Q: What does r2SCAN+rVV10 give for MoP2 (space group Cmc21)?
A: The majority-minus-minority spin polarisation of the current is 0.0 %, the Fermi velocity (RMS average) is 3.82 10⁵ m/s, the smallest unscreened plasma frequency for any polarisation direction is 1.82 eV, the ρ0λ is 48.6 10⁻¹⁶ Ω m², the resistivity–mean free path product along the most favorable axis is 35.0 10⁻¹⁶ Ω m² and the ρ × λ (worst-case axis) is 94.0 10⁻¹⁶ Ω m².

Task: estimate the r²SCAN result for Y2Cu2Cd intermetallic (space group Cmmm, orthorhombic).
Answer: majority-minus-minority spin polarisation of the current 0.0 %

Q: What does r²SCAN give for the thorium protactinium tungsten boride ThPaW2B4 (space group Pmn21, orthorhombic)?
A: The majority-minus-minority spin polarisation of the current is -7 %, the smallest unscreened plasma frequency for any polarisation direction is 2.18 eV, the highest Drude plasma frequency along any direction is 2.51 eV, the ρ0λ is 18.5 10⁻¹⁶ Ω m², the resistivity–mean free path product along the most favorable axis is 17.5 10⁻¹⁶ Ω m² and the ρ × λ (worst-case axis) is 20.8 10⁻¹⁶ Ω m².

Task: estimate the r2SCAN+rVV10 result for the barium gallium silicide BaGaSi (space group P-6m2, hexagonal).
Answer: majority-minus-minority spin polarisation of the current 0.0 %, Fermi velocity (RMS average) 5.59 10⁵ m/s, smallest unscreened plasma frequency for any polarisation direction 2.23 eV, ρ0λ 22.7 10⁻¹⁶ Ω m², resistivity–mean free path product along the most favorable axis 17.7 10⁻¹⁶ Ω m² and ρ × λ (worst-case axis) 52.1 10⁻¹⁶ Ω m²

Q: What does r2SCAN+rVV10 give for CuTh2Te6 (space group Pm)?
A: The majority-minus-minority spin polarisation of the current is 0.0 %, the Fermi velocity (RMS average) is 12.82 10⁵ m/s, the smallest unscreened plasma frequency for any polarisation direction is 0.25 eV, the ρ0λ is 44.0 10⁻¹⁶ Ω m², the resistivity–mean free path product along the most favorable axis is 14.7 10⁻¹⁶ Ω m² and the maximum Drude plasma frequency is 6.54 eV.

Q: What does r2SCAN+rVV10 give for NbWO3Cl4 (space group Cm, monoclinic)?
A: The majority-minus-minority spin polarisation of the current is 100 %, the Fermi velocity (RMS average) is 1.28 10⁵ m/s, the smallest unscreened plasma frequency for any polarisation direction is 0.34 eV, the ρ0λ is 188.0 10⁻¹⁶ Ω m², the resistivity–mean free path product along the most favorable axis is 132.5 10⁻¹⁶ Ω m² and the ρ × λ (worst-case axis) is 280.8 10⁻¹⁶ Ω m².

Task: estimate the r2SCAN+rVV10 result for Zr2SnB (space group P63/mmc).
Answer: majority-minus-minority spin polarisation of the current 0.0 %, Fermi velocity (RMS average) 6.61 10⁵ m/s, smallest unscreened plasma frequency for any polarisation direction 1.91 eV, ρ0λ 21.4 10⁻¹⁶ Ω m², resistivity–mean free path product along the most favorable axis 15.6 10⁻¹⁶ Ω m² and ρ × λ (worst-case axis) 81.6 10⁻¹⁶ Ω m²

Task: estimate the r2SCAN+rVV10 result for the barium manganese nitride Ba3MnN3 (space group P63/m, hexagonal).
Answer: majority-minus-minority spin polarisation of the current 0.0 %, Fermi velocity (RMS average) 2.65 10⁵ m/s, smallest unscreened plasma frequency for any polarisation direction 0.35 eV, ρ0λ 52.0 10⁻¹⁶ Ω m², resistivity–mean free path product along the most favorable axis 18.1 10⁻¹⁶ Ω m² and ρ × λ (worst-case axis) 847.9 10⁻¹⁶ Ω m²

Task: estimate the r²SCAN result for La3Pt2 (space group R-3).
Answer: majority-minus-minority spin polarisation of the current 0.0 %, smallest unscreened plasma frequency for any polarisation direction 2.09 eV, highest Drude plasma frequency along any direction 2.14 eV, ρ0λ 27.9 10⁻¹⁶ Ω m², resistivity–mean free path product along the most favorable axis 26.7 10⁻¹⁶ Ω m² and ρ × λ (worst-case axis) 28.6 10⁻¹⁶ Ω m²

Q: What does r²SCAN give for NbW intermetallic (space group Cmme, orthorhombic)?
A: The majority-minus-minority spin polarisation of the current is 0.0 %.

Q: What does r²SCAN give for the scandium gold germanide ScAuGe (space group P63mc, hexagonal)?
A: The majority-minus-minority spin polarisation of the current is 0.0 %, the smallest unscreened plasma frequency for any polarisation direction is 0.84 eV, the highest Drude plasma frequency along any direction is 1.34 eV, the ρ0λ is 151.0 10⁻¹⁶ Ω m², the resistivity–mean free path product along the most favorable axis is 146.2 10⁻¹⁶ Ω m² and the ρ × λ (worst-case axis) is 161.8 10⁻¹⁶ Ω m².

Q: What does r2SCAN+rVV10 give for YZn3 intermetallic (space group Pnma, orthorhombic)?
A: The majority-minus-minority spin polarisation of the current is 0.0 %, the Fermi velocity (RMS average) is 4.82 10⁵ m/s, the smallest unscreened plasma frequency for any polarisation direction is 3.23 eV, the ρ0λ is 17.4 10⁻¹⁶ Ω m², the resistivity–mean free path product along the most favorable axis is 13.8 10⁻¹⁶ Ω m² and the ρ × λ (worst-case axis) is 24.5 10⁻¹⁶ Ω m².